Computed values

We ran DFT-PBEsol on ordered Hf$_{0.5}$Zr$_{0.5}$S$_2$ in P2$_1$/m, No. 11 and found that its volumetric mass density is 5.654 g/cc, its mean nearest-neighbour distance is 2.545 angstrom, its unit-cell edge length a is 6.885 angstrom, its b-axis length is 3.757 angstrom, its lattice parameter c is 9.368 angstrom and its conventional unit-cell parameter β is 105.3 deg.
We ran DFT-PBEsol on ordered Zr$_{0.2}$Ti$_{0.8}$N in R$\bar{3}$m, No. 166 and found that its unit-cell edge length a is 3.026 angstrom, its lattice parameter c is 37.09 angstrom, its volumetric mass density is 5.975 g/cc, its mean nearest-neighbour distance is 2.126 angstrom, its minimum first-shell distance around Ti is 2.107 angstrom and its longest center-to-vertex distance in the Ti coordination polyhedron is 2.123 angstrom.
We ran PET-OMAD-S (machine-learned potential) on ReMoO6 in P6/mmm (remark: without LO-TO splitting) and found that its top zone-centre optical mode is 965 1/cm.
We ran MACE-MPA-0 (machine-learned potential) on LaCrTeO$_6$ in P$\bar{3}$1c, No. 163 (+2.25% strain applied along the [11$\bar{2}$0] axis) and found that its average volume per atom is 13.8 Å³ per atom.
When WMoS$_2$Se$_2$ in P$\bar{6}$m2, No. 187 is calculated with DFT-r2SCAN (remark: doubtful: it includes the strain energy of another functional's geometry), the enthalpy of formation is -0.82 eV/atom.
We ran PET-MAD-S 1.6 (machine-learned potential) on SnSi5C3Ge3 in P3m1 (-0.5% uniaxial strain along [0001]) and found that its average volume per atom is 16.3 Å³ per atom.
When ScInO$_3$ in R32, No. 155 ((0001) in-plane biaxial strain of +2%) is calculated with DFT-PBE, the harmonic average of the effective mass of holes over crystal directions is 1.693 mₑ, the E(ε) − E(0) is 9.201 meV per atom and the average in-plane normal stress (+ tensile, − compressive) is 5.962 GPa.
We ran DFT-PBE on zincblende CdS in F$\bar{4}$3m, No. 216 (+1.5% strain applied along the [111] axis) and found that its computed min. direct gap is 0.995 eV. As measured, unstrained CdS (zincblende, F-43m) has a band gap of 2.4 eV (300 K, direct).
We ran DFT-PBE on VNiAu in Imm2, No. 44 and found that its average volume per atom is 13.9 Å³ per atom.
We ran PBE+D3(BJ) on TiSn$_2$S$_5$Se in P3m1, No. 156 and found that its isotropic shear modulus μ (Hill approximation) is 24.97 GPa, its Young's modulus (Voigt–Reuss–Hill average) is 61.65 GPa, its elastic modulus C$_{11}$ is 129.3 GPa, its elastic modulus C$_{12}$ is 32.04 GPa, its elastic modulus C$_{13}$ is 14.00 GPa and its elastic modulus C$_{33}$ is 37.14 GPa.
We ran DFT (LDA) on GaAlAsSb in P3m1, No. 156 (remark: doubtful: the gap is so narrow that the bands may be inverted) and found that its conduction-band effective mass is 0.13 mₑ.
We ran GW (G0W0@PBE) on MgCdZnS$_3$ in P3m1, No. 156 and found that its computed band gap is 2.83 eV.
We ran DFT-PBE on ordered ZnSe$_{0.5}$Te$_{0.5}$ in P3m1, No. 156 and found that its elastic modulus C$_{13}$ is 26.21 GPa, its elastic modulus C$_{33}$ is 95.84 GPa, its elastic modulus C$_{44}$ is 19.77 GPa, its Poisson's ratio ν$_H$ in the Hill approximation is 0.290, its speed of sound (longitudinal, polycrystalline) is 3.878 km/s and its transverse acoustic velocity v$_T$ in polycrystalline form is 2.109 km/s.
When Fe in Fm-3m is calculated with DFT (LDA) (remark: doubtful), the bulk modulus K is 351 GPa. Experimentally, Fe (bcc, Im-3m) has a bulk modulus of 168.3 GPa.
When WVO4 in Pc (on the lattice of TiVO4) is calculated with DFT-PBEsol (remark: doubtful: the average over energy may be far from the value at the Fermi level itself, and can even change the other way), the DOS within ~0.4 eV of E$_F$ is 0.426 states/eV per atom.
We ran MEAM (force field) on Fe$_8$Co$_7$Ni in P4/mmm, No. 123 ((001) in-plane biaxial strain of +2%) and found that its E(ε) − E(0) is 3.993 meV per atom and its average in-plane normal stress (+ tensile, − compressive) is 2.860 GPa.